Calculated properties

[r²SCAN+U] F6 Ni1 Tl2 V1 (space group Fm-3m, #225): number of 6s electrons per thallium atom in filled states = 1.9, mean energy of the filled thallium 6s states measured from the valence band edge = -4.46 eV, number of 6p electrons per thallium atom in filled states = 0.5, mean energy of the filled thallium 6p states measured from the valence band edge = -6.09 eV, number of 3d electrons per nickel atom in filled states = 8.1, mean energy of the filled nickel 3d states measured from the valence band edge = -4.96 eV
[DFT (r2SCAN)] Hf2 Pd5 Rh1 (space group Pbam, #55): d_NN(Hf–Rh) = 2.73 Å, d_NN(Hf–Pd) = 2.78 Å, d_NN(Pd–Pd) = 2.78 Å